Calculated properties

When interstitial H near the interface of SiO2 on Si0.75Ge0.25(001) strained to Si (5.4 Å into the amorphous SiO2 from interface 1, bonded to 1 O at charge +1, bonded to 1 Si at charge -1) is calculated with TASK (remark: one site in one model; a metastable level in HSE06; its depth differs with its charge; the same calculation in HSE06 missed its lab check), the E(0/-1) − E_V, with E_V of Si0.75Ge0.25 is 0.06 eV.